DFT results

formula  space group  system  method  50% thermal conductivity accumulation frequency [cm-1]  90% thermal conductivity accumulation frequency [cm-1]
orthorhombic yttrium manganite  Pnma  at 600 K  r²SCAN+U  81  411
ErPO4  I41/amd  at 300 K  r2SCAN  71  159
nickel niobate (NiNb2O6)  P321  at 600 K  r²SCAN+U  64  212
L12 NbRh3  -  at 600 K  r2SCAN  135  180
VIr3  Pm-3m  at 300 K  r2SCAN  124  199
LaAsO3  P21/m  at 300 K  r2SCAN  71  417
Ir2S3  Pbcn  at 300 K  r2SCAN  82  125
YBi2O4I  P4/mmm  at 600 K  r2SCAN  70  300
L12 TaRh3  -  at 600 K  r2SCAN  117  183
Ba2YAlO5  P21/c  at 600 K  r2SCAN  44  347
C15 TiCo2  Fd-3m  at 300 K  r2SCAN  119  208
Li3CeBi2  P-3m1  at 300 K  r2SCAN  42  71
CaNbSbO6  P-31c  at 600 K  r2SCAN  63  200
MgGa2Se2S2  R-3m  at 300 K  r²SCAN+rVV10  63  108
Sr2FeAl3O8  P21  at 300 K  r²SCAN+U  45  228
YHfSbO6  P-31c  at 600 K  r2SCAN  61  187
GaSiAsSe  P3m1  at 300 K  r²SCAN+rVV10  59  123
Ga4SiO8  C2/m  at 300 K  r2SCAN  86  228
Li2ThP2  P-3m1  at 600 K  r2SCAN  50  198
Ba3Hf2O5S2  I4/mmm  at 300 K  r2SCAN  64  250
As2OS2  P1  at 300 K  r²SCAN+rVV10  38  299
BaRhAsO6  P312  at 600 K  r2SCAN  67  212
GdV(PO4)2  C2  at 300 K  r²SCAN+U  62  307
copper molybdate (CuMoO4)  P-1  at 600 K  r2SCAN  63  281
zinc blende ZnO  -  at 300 K  r2SCAN  76  153
BaY2GeN4  Cmcm  at 300 K  r2SCAN  65  216
RbAuO2  Cmcm  at 300 K  r2SCAN  126  242
Sr2FeO3  Immm  at 600 K  r²SCAN+U  79  237
BaSrMg2Si2  P4mm  at 300 K  r2SCAN  49  155
U2(C2O4)F6·2H2O  C2/c  at 300 K  r²SCAN+U  39  104
α-diniobium carbide  Pnma  at 300 K  r2SCAN  150  213
K4Al3Si3O12Cl sodalite  -  at 600 K  r2SCAN  51  461